First-principles data

According to r2SCAN+rVV10, a vacuum-separated Hf0.5Zr0.5O2 (001) slab containing 6 cation planes and constructed from the non-centrosymmetric orthorhombic structure (space group Pca2_1) (polar axis c, Hf and Zr in alternate planes, 1×2 cell, with 2 × (OH⁻ added on the positive face and H⁺ added on the negative face), doped with 1 Sr for Hf and 1 O vacancy per 53 Å² cell, dopants in the outermost cation layer at the polarization's negative face) (remark: not checked against measurements) has an effective coordination number averaged over Sr sites of 5.4, an average nearest-neighbor bond length of Sr of 2.551 Å, an average Bader effective charge of Sr of 1.66 e, a shortest Sr–vacancy distance d(Sr–V_O) of 1.51 Å and an average change in bond vectors far from the dopants of 0.01 Å.